Compound & Symmetry & System & Method & Remark & Result \\
\hline
Ti₃Co & #63 & neutral vacant Ti site (VTi) (14-fold site), 24-atom cell, Co-rich & GGA-PBEsol & - & ΔEf 2.36 eV \\
ZrNb₃N₄ & #187 & neutral antisite Zr on the Nb sublattice (ZrNb) (site 1 of 2), 32-atom cell & r²SCAN & - & average outward relaxation of the first-neighbor shell around the defect 0.038 Å; maximum atomic displacement in the host lattice 0.043 Å \\
SrPdZnGa & R3m & - & GGA-PBEsol & - & average DOS within approximately ±0.4 eV of the Fermi level 0.465 states/eV per atom \\
Fe₂Ir₃Zn & #123 & (101) surface plane, 10.4 Å film & DFT-LDA & doubtful: it includes the strain energy of another functional's geometry & specific surface energy 3.29 J/m² \\
Ti8Ta2C5 & P-1 & neutral Ti vacancy (site 2 of 4), 30-atom cell, from the pure elements & HSE & doubtful: it includes the strain energy of another functional's geometry & ΔEf 4.69 eV \\
SrPdTe & #194 & neutral antisite Pd on the Te sublattice (PdTe), 24-atom cell, from the pure elements & DFT-LDA & doubtful: it includes the strain energy of another functional's geometry & ΔEf 2.85 eV \\
Sc₄Sb₃Te & #65 & Hf-on-Sc substitution (HfSc) (next to 5 Sb and 1 Te), 1 in 16 & r²SCAN & - & average DOS within approximately ±0.4 eV of the Fermi level 0.382 states/eV per atom \\
Ag₅Al & #65 & - & r²SCAN & - & formation energy per atom -0.02 eV/atom \\
RhCo₂NiAl₄ & #166 & (10-10) surface plane, 4.7 Å film & HSE & - & magnetic moment per atom 0.40 μB per atom \\
Hf3Cu6Ga5 & C2/m & neutral Ga vacancy (5-fold site), 28-atom cell & r²SCAN & - & average outward relaxation of the first-neighbor shell around the defect -0.134 Å; maximum atomic displacement in the host lattice 0.381 Å \\
InAlPSb & #8 & neutral vacant P site (VP) (site 2 of 4), 32-atom cell & r²SCAN & doubtful: the moment doesn't fit the electron count, so bands are partly filled on this k-mesh & net spin magnetisation per cell 0.889 μB; maximum atom-resolved spin moment 0.134 μB \\
PdAu₅InSb & #38 & - & DFT-LDA & - & theoretical Eg 0.00 eV \\
Zr₄AsN₂S & #187 & - & GGA-PBEsol & - & elastic modulus C33 323.8 GPa; elastic modulus C44 146.6 GPa; Poisson's ratio (Voigt–Reuss–Hill average) 0.256; isotropic aggregate VP 6.905 km s⁻¹; isotropic aggregate VS 3.954 km s⁻¹; θD from elastic constants 530.9 K \\
Ni3Sn2Sb & Cmcm & (110) surface, 17.7 Å film & HSEsol & - & theoretical Eg 0.00 eV \\
GdSeO₃Cl & #62 & (010) surface plane, 7.0 Å film & HSE & - & theoretical Eg 5.82 eV \\
SnGe & #12 & - & r²SCAN & - & formation energy per atom 0.25 eV/atom \\
Sr3In2As4 & C2/m & - & GGA-PBEsol & - & Voigt–Reuss–Hill shear modulus 16.13 GPa; E_VRH 39.39 GPa; Poisson's ratio (Voigt–Reuss–Hill average) 0.221; isotropic aggregate VP 3.009 km s⁻¹; isotropic aggregate VS 1.801 km s⁻¹; θD from elastic constants 192.3 K \\
ScVCr₂O₆ & #146 & neutral antisite Sc on the Cr sublattice (Sc(Cr)) (site 2 of 2), 40-atom cell & GGA-PBEsol & - & average DOS within approximately ±0.4 eV of the Fermi level 0.355 states/eV per atom; spin polarization near the Fermi level -88.02 %; net spin magnetisation per cell 13 μB; maximum atom-resolved spin moment 2.311 μB \\
HgGa₄Sb₄Te & #160 & (11-20) surface plane, 4.4 Å film & r²SCAN & - & theoretical Eg 1.26 eV \\
SiP & #166 & atomically thin sheet, 1 layer & r2SCAN+D3(BJ) & - & electron affinity 4.14 eV \\
V₅Ge & #65 & (100) surface plane, 10.3 Å film & r2SCAN+D3(BJ)-ATM+SOC & - & theoretical Eg 0.00 eV \\
TaWSSe3 & P-6m2 & - & DFT-LDA & - & average DOS within approximately ±0.4 eV of the Fermi level 0.392 states/eV per atom \\
HfAs & #63 & (001) surface plane, 4.4 Å film & r²SCAN & - & electron work function 4.13 eV \\
GaSBr & #31 & atomically thin sheet, 3 layers & TASK & - & E_vac − E_VBM 7.11 eV \\